Calculated properties

Task: estimate the r²SCAN ΔSCF on r²SCAN+rVV10 geometries result for a Cl atom (in Cl2OV; bonded to V; one of 2 alike) of the adsorbed product of the step N-H* + VOCl3 → N-VOCl2* + HCl on (0001) surface of β-Si₃N₄ with NH₂ and NH coverages of 6.0 and 6.0 nm⁻² (surface concentration Γ = 0.67 nm⁻²) (remark: not checked against measurements; the product may have lower forms).
Answer: ΔBE_initial(Cl 2p3/2) vs. Cl bonded to V in VOCl₃(g) -1.90 eV